First-principles data

## (001)-oriented N1 Ti1 V2 surface (space group P4/nmm, no. 129)
r²SCAN results
adsorption energy of CO by r2SCAN: -0.79 eV

## V6AuSi (space group Pm-3), (100) surface
r²SCAN results
adsorption energy of CO by r2SCAN: -3.14 eV

## (0001)-oriented B1 Nb2 Sn1 surface (space group P6_3/mmc, no. 194)
r²SCAN results
adsorption energy of CO by r2SCAN: -2.99 eV

## (111)-oriented Cu3Au-type HfIr3 surface
r²SCAN results
adsorption energy of CO by r2SCAN: -2.47 eV

## Mo2BC (space group Cmcm), (010) surface, slab: large
r²SCAN results
adsorption energy of CO by r2SCAN: -1.447 eV

## NbPt2 (space group Immm), (110) surface, slab: large
r²SCAN results
adsorption energy of CO by r2SCAN: -1.65 eV

## HfRu3B (space group Pm-3m), (111) surface, slab: large
r²SCAN results
adsorption energy of CO by r2SCAN: -2.69 eV

## (010)-oriented C3 Nb1 Zr2 surface (space group Pnma, no. 62)
r²SCAN results
adsorption energy of CO by r2SCAN: -1.089 eV

## As6 Ir7 Mg4 (space group Im-3m, no. 229)
r²SCAN results
adsorption energy of CO by r2SCAN: -1.921 eV

## B2 Cu1 Rh5 Sc2 (space group P4/mbm, no. 127)
r²SCAN results
adsorption energy of CO by r2SCAN: -2.371 eV

## (112)-oriented Cd1 P1 Pd5 surface (space group P4/mmm, no. 123), slab: large
r²SCAN results
adsorption energy of CO by r2SCAN: -2.031 eV

## L12 Pt3Sn (space group Pm-3m), (111) surface
r²SCAN results
adsorption energy of CO by r2SCAN: -1.945 eV

## (010)-oriented Ga2 La1 Ni1 surface (space group Cmmm, no. 65), slab: large
r²SCAN results
adsorption energy of CO by r2SCAN: -0.845 eV

## (010)-oriented Ag2 S1 Se3 Si1 Zn1 surface (space group Cm, no. 8)
r²SCAN results
adsorption energy of CO by r2SCAN: -0.45 eV
adsorption energy of NH3 by r2SCAN: -1.30 eV
adsorption energy of CO less that of NH3 by r2SCAN: 0.85 eV

## (110)-oriented B2 Ru5 Ta1 Zr2 surface (space group P4/mbm, no. 127), slab: large
r²SCAN results
adsorption energy of CO by r2SCAN: -3.012 eV

## (001)-oriented Al1 Ni6 Zn5 surface (space group C2/m, no. 12)
r²SCAN results
adsorption energy of CO by r2SCAN: -1.70 eV

## (121)-oriented Mg6 Pt5 Zn1 surface (space group P2/m, no. 10), slab: large
r²SCAN results
adsorption energy of CO by r2SCAN: -1.231 eV

## (0001)-oriented Al1 B8 Nb1 Sc2 surface (space group P6/mmm, no. 191)
r²SCAN results
adsorption energy of CO by r2SCAN: -1.35 eV

## C4 N1 Nb5 (space group I4/m, no. 87), slab: large
r²SCAN results
remark: −1.21 eV on another face
adsorption energy of CO by r2SCAN: -0.883 eV

## (210)-oriented B27 titanium monosilicide surface
r²SCAN results
adsorption energy of CO by r2SCAN: -1.271 eV

## (010)-oriented O8 Ru3 Ti1 surface (space group Immm, no. 71)
r²SCAN results
adsorption energy of CO by r2SCAN: -1.434 eV

## (10-11)-oriented As1 Rh6 Si3 Sr1 surface (space group P-6m2, no. 187)
r²SCAN results
adsorption energy of CO by r2SCAN: -2.65 eV

## (0001)-oriented N1 Pb1 Zr2 surface (space group P6_3/mmc, no. 194)
r²SCAN results
adsorption energy of CO by r2SCAN: -3.242 eV

## Cu3 Pt2 Sm1 (space group P6/mmm, no. 191)
r²SCAN results
remark: −1.71 eV on another face
adsorption energy of CO by r2SCAN: -1.916 eV

## (001)-oriented Co4 Ga1 Mn3 surface (space group I4/mmm, no. 139)
r²SCAN results
adsorption energy of CO by r2SCAN: -2.25 eV
adsorption energy of C by r2SCAN: 1.00 eV
adsorption energy of C less that of CO by r2SCAN: 3.24 eV

## (10-10)-oriented C2 Hf3 Si1 surface (space group P6_3/mmc, no. 194)
r²SCAN results
adsorption energy of CO by r2SCAN: -1.82 eV

## (0001)-oriented Ag1 B1 Ca1 Ni3 surface (space group P6/mmm, no. 191)
r²SCAN results
adsorption energy of CO by r2SCAN: -1.98 eV

## (01-11)-oriented Ti2 W1 surface (space group P-3m1, no. 164)
r²SCAN results
adsorption energy of CO by r2SCAN: -3.251 eV

## SrRh2Ge2 (space group I4/mmm), (001) surface, slab: large
r²SCAN results
adsorption energy of CO by r2SCAN: -0.883 eV

## (001)-oriented B2 Ir5 Mg2 Mn1 surface (space group P4/mbm, no. 127), slab: large
r²SCAN results
adsorption energy of CO by r2SCAN: -2.678 eV

## HfZrC (space group Imma), slab: large
r²SCAN results
adsorption energy of CO by r2SCAN: -4.483 eV

## (0001)-oriented zirconium tin carbide MAX phase surface
r²SCAN results
adsorption energy of CO by r2SCAN: -3.18 eV